First-principles data

According to r2SCAN meta-GGA, a neutral Hᵢ center in Al₃Ga₃As₅Sb (P1) (24 atoms/cell) has a calculated widest gap near the Fermi level of 0.638 eV and a calculated gap between filled and empty levels of 0.000 eV.

At the DFT (PBEsol) level, a neutral Hᵢ center in Si₆GeC₅ (P31m) (36 atoms/cell) (remark: doubtful: the moment doesn't fit the electron count, so bands are partly filled on this k-mesh) shows a calculated widest gap near the Fermi level of 0.589 eV and a calculated gap between filled and empty levels of 0.000 eV.

At the DFT-LDA level, Ga₂SiO₅ (Pnma) shows a calculated widest gap near the Fermi level of 3.048 eV and a calculated gap between filled and empty levels of 3.048 eV.

At the HSE06 hybrid DFT level, a F(O) center (site 3 of 8) in Zn₃Mg₅O₈ (R3m) (4.17% F-doped) (remark: doubtful: the moment doesn't fit the electron count, so bands are partly filled on this k-mesh) shows a calculated widest gap near the Fermi level of 3.439 eV, a calculated gap between filled and empty levels of 0.000 eV, a net spin moment of the cell of 0.556 μB and a largest spin moment on one atom of 0.037 μB.

According to HSEsol, a neutral Al vacancy (next to 3 As and 1 P) in Al2PAs (R3m) (under +1% of biaxial strain in the (0001) plane ({111} on the underlying cubic axes), 64-atom cell) has a calculated widest gap near the Fermi level of 0.977 eV, a calculated gap between filled and empty levels of 0.594 eV, a net spin moment of the cell of 3 μB and a largest spin moment on one atom of 0.281 μB.

At the DFT (PBE) level, a Pb(Sc) center in ScRbO₂ (P6₃/mmc) (-4.5% (0001) epitaxial strain, dopant fraction 1/8) shows a calculated widest gap near the Fermi level of 1.417 eV and a calculated gap between filled and empty levels of 0.000 eV.

According to PBE+D3(BJ), a neutral Inᵢ center in GaInSe₂ (R3m) (biaxial ε∥ = -1.6%, (0001) plane in the ordered lattice's basis, cell size 28 atoms) has a calculated widest gap near the Fermi level of 0.260 eV and a calculated gap between filled and empty levels of 0.000 eV.

At the DFT-LDA level, a Si(Ga) center (site 4 of 4) in Ga₄Te₃S (P1) (1-in-16 replacement) shows a calculated widest gap near the Fermi level of 0.546 eV and a calculated gap between filled and empty levels of 0.000 eV.

According to PBE+D3(BJ), GaInSSe (P3̄m1) has a calculated widest gap near the Fermi level of 0.633 eV and a calculated gap between filled and empty levels of 0.633 eV.

At the r2SCAN meta-GGA level, Ge₂Si₃ (Imm2) shows a calculated widest gap near the Fermi level of 0.596 eV and a calculated gap between filled and empty levels of 0.596 eV.

At the DFT (PBEsol) level, a neutral V(Sb) center (site 1 of 2) in a sheet of GST124 (GeSb₂Te₄) (28 atoms/cell) shows a calculated widest gap near the Fermi level of 0.460 eV and a calculated gap between filled and empty levels of 0.000 eV.

According to PBEsol+D3, Se substituting for Sb (site 2 of 4) in Ga3Al2AsSb4 (Imm2) (12.5% Se) has a calculated widest gap near the Fermi level of 0.223 eV and a calculated gap between filled and empty levels of 0.000 eV.

At the DFT (PBEsol) level, Na3Cl2Br (P-6m2) shows a calculated widest gap near the Fermi level of 3.930 eV and a calculated gap between filled and empty levels of 3.930 eV.

At the DFT (PBE) level, a Mn(Fe) center in FeInO₃ (R32) (1-in-8 replacement) shows a calculated widest gap near the Fermi level of 0.633 eV and a calculated gap between filled and empty levels of 0.071 eV.

According to HSE06+D3(BJ), a neutral V(In) center (site 2 of 3) in In₃Sc₂YN₆ (Cm) (24 atoms/cell) has a calculated widest gap near the Fermi level of 1.575 eV, a calculated gap between filled and empty levels of 0.000 eV and a largest spin moment on one atom of 0.449 μB.

According to DFT (PBEsol), a Sb(Sn) center in SnK₂As₂ (C2/c) (1-in-6 replacement) (remark: doubtful: it relaxed to a cell whose proportions differ from the given one's by over 8%) has a calculated widest gap near the Fermi level of 0.470 eV and a calculated gap between filled and empty levels of 0.062 eV.

According to DFT (PBEsol), an Al(Si) center (site 2 of 7) in Ge₅Si₇ (Cm) (4.76% Al-doped) has a calculated widest gap near the Fermi level of 0.372 eV and a calculated gap between filled and empty levels of 0.000 eV.

According to PBE+D3, a neutral Pᵢ center in Al₃PAs₂ (Cm) (36 atoms/cell) has a calculated widest gap near the Fermi level of 0.636 eV and a calculated gap between filled and empty levels of 0.000 eV.

At the HSE06@PBE level, Al₂In₅P₇ (Cm) shows a calculated widest gap near the Fermi level of 1.873 eV and a calculated gap between filled and empty levels of 1.873 eV.

At the DFT (PBEsol) level, a neutral Sn(Pb) center (12-fold site) in TiSnPb₂O₆ (P4mm) (30 atoms/cell) shows a calculated widest gap near the Fermi level of 1.325 eV and a calculated gap between filled and empty levels of 1.325 eV.

At the mBJ level, a neutral Hᵢ center in TiSiC₂ (P6₃mc) (32 atoms/cell) (remark: doubtful: the moment doesn't fit the electron count, so bands are partly filled on this k-mesh) shows a calculated widest gap near the Fermi level of 1.336 eV and a calculated gap between filled and empty levels of 0.000 eV.

According to DFT (PBEsol), SiGe (C2/m) has a calculated widest gap near the Fermi level of 0.386 eV and a calculated gap between filled and empty levels of 0.386 eV. In the lab, Si0.5Ge0.5 (alloy, amorphous) shows an optical gap of 1.45 eV (film, hydrogenated a-Si,Ge:H, about 50 at.% Ge, glow discharge, Tauc plot).

According to DFT (PBE), Bi substituting for Ge (site 2 of 2) in HfZrGe2O8 (I-4) (1 in 4) has a calculated widest gap near the Fermi level of 2.309 eV and a calculated gap between filled and empty levels of 0.000 eV.

At the DFT (PBEsol) level, a Zn(In) center in InKTe₂ (I4/mcm) (1-in-8 replacement) shows a calculated widest gap near the Fermi level of 0.980 eV and a calculated gap between filled and empty levels of 0.000 eV.

According to HSE06@PBE, Si substituting for Sn (site 2 of 2) in HfSn3O8 (C222) (1 in 12) has a calculated widest gap near the Fermi level of 3.883 eV and a calculated gap between filled and empty levels of 3.883 eV.

At the HSE06 hybrid DFT level, Zr substituting for Sn in HfSnS2Se2 (P3m1) (1 in 4) shows a calculated widest gap near the Fermi level of 0.816 eV and a calculated gap between filled and empty levels of 0.816 eV.

At the DFT (PBE) level, a neutral O vacancy (next to 3 Al and 1 Zn) in Zn2GaAl3O8 (R-3m) (28-atom cell) shows a calculated widest gap near the Fermi level of 2.169 eV and a calculated gap between filled and empty levels of 2.169 eV.

According to HSE06@PBE, Sn₂GeSiO₈ (I4̄) has a calculated widest gap near the Fermi level of 3.398 eV and a calculated gap between filled and empty levels of 3.398 eV.

According to DFT (PBEsol), orthorhombic lanthanum tantalate has a calculated widest gap near the Fermi level of 3.318 eV and a calculated gap between filled and empty levels of 3.318 eV.

At the DFT (PBE) level, a neutral V(Sb) center (site 2 of 2) in Al₃As₂Sb (P3m1) (36 atoms/cell) (remark: doubtful: the moment doesn't fit the electron count, so bands are partly filled on this k-mesh) shows a calculated widest gap near the Fermi level of 0.410 eV and a calculated gap between filled and empty levels of 0.000 eV.

At the DFT (PBEsol) level, BiAsO4 (P21/c) shows a calculated widest gap near the Fermi level of 3.254 eV and a calculated gap between filled and empty levels of 3.254 eV.

At the HSE06@PBE level, GeSi2N4 (I-42d) shows a calculated widest gap near the Fermi level of 4.609 eV and a calculated gap between filled and empty levels of 4.609 eV.